According to r2SCAN, intermetallic Sc2RuGa in P4/mmm has a magnitude of the Ru quadrupole coupling constant of 42.2 MHz, a max. NQR freq. (Ru) of 12.7 MHz, a principal component of the electric field gradient at the gallium site of 0.34 ×10²¹ V/m², a (V_xx − V_yy)/V_zz at the Ga site of 0.00, a magnitude of the Ga quadrupole coupling constant of 1.40 MHz and a max. NQR freq. (Ga) of 0.701 MHz. At the r2SCAN level, intermetallic Ba2Au3GaAl4 in P-4m2 shows a magnitude of the Ga quadrupole coupling constant of 31.0 MHz and a max. NQR freq. (Ga) of 15.5 MHz. According to r2SCAN, titanium chromium germanide (Ti8CrGe2) in Immm has a magnitude of the Ge quadrupole coupling constant of 14.5 MHz and a max. NQR freq. (Ge) of 2.24 MHz. According to r2SCAN, copper gold germanide (CuAuGe) in P4/nmm has a magnitude of the Ge quadrupole coupling constant of 21.1 MHz and a max. NQR freq. (Ge) of 3.51 MHz. According to r²SCAN+rVV10, sodium copper bromide (NaCuBr4) in P21/c has a magnitude of the Cu quadrupole coupling constant of 61.2 MHz and a max. NQR freq. (Cu) of 30.6 MHz. At the r2SCAN level, As2 Ge1 Sc6 Te3 in C2/m shows a magnitude of the As quadrupole coupling constant of 1.81 MHz and a max. NQR freq. (As) of 0.910 MHz. At the r2SCAN level, intermetallic Ti3NbGa in P21/m shows a magnitude of the Ga quadrupole coupling constant of 9.02 MHz and a max. NQR freq. (Ga) of 4.91 MHz. According to r2SCAN, Ca2Au3ZnSn4 in P-4m2 has a magnitude of the Zn quadrupole coupling constant of 8.99 MHz and a max. NQR freq. (Zn) of 2.70 MHz.